{"compound": "amorphous InGaZnO4 with a low mass density of 5.53 g cm⁻³", "system": "O atom (neighbours Ga at 1.82 Å (which has 3 O), In at 2.18 Å (5 O), In at 2.18 Å (6 O); 3.13 Å from the defect) at an O vacancy (charge +1; the missing O was bonded to 3 In and 1 Ga; nearest metals In at 1.7 Å, Ga at 2.0 Å, In at 2.5 Å, In at 2.5 Å and Zn at 3.3 Å)", "method": "HSE06 on r2SCAN geometries", "remark": "a learned potential made the glass; this form is never the stable one in HSE06", "s-channel spin population in the atom's projector augmented-wave sphere [electrons]": 0.004, "p-projected spin density integrated over the atomic PAW sphere [electrons]": 0.054}